Experimentally, Y2S3 (monoclinic, P21/m) has a band gap of 2.58 eV. r²SCAN predicts that cubic diyttrium trisulfide [Ia-3, #206] has a r2SCAN gap without the coupling of 2.57 eV.

r²SCAN predicts that monoclinic BaMg3P4O14 [P2_1/c, #14] has a field gradient Vzz (Ba) of 6.57 ×10²¹ V/m², a field gradient's asymmetry (Ba) of 0.95, a quadrupole coupling size (Ba) of 37.5 MHz and a highest NQR line (Ba) of 21.4 MHz.